When (cyclopentadienyl)indium adsorbed on a full inhibitor layer of (dimethylamino)trimethylsilane (bound by SiMe3(NMe2) + H* → SiC3H9* + C2H7N; 2.8 per nm²), less one molecule per cell, on a-SiO2 with an OH site density of 4.1 sites/nm² (1.45 nm² cell) is calculated with transition-state theory on ωB97M-V//r2SCAN+rVV10 (remark: not checked against measurements; one patch of a glass that a learned potential made; the slab has a lower form; with estimated vibrations), the Arrhenius activation energy of molecular desorption (250 °C) is 0.55 eV, the log10 of the rate constant of molecular desorption in s⁻¹ (150 °C) is 9.5, the log10 of the rate constant of molecular desorption in s⁻¹ (250 °C) is 10.8 and the log10 of the rate constant of molecular desorption in s⁻¹ (350 °C) is 11.6.
We ran LAK on r2SCAN geometries on a Zn atom (bonded to 3 O at 1.90 to 1.95 Å) in InGaZnO4 quenched into the amorphous state at 270 K ps⁻¹ (defect-free, quenched sample 4) (remark: such values missed their lab check; a learned potential made the glass) and found that its quadrupole coupling C_Q of ⁶⁷Zn is 51.2 MHz.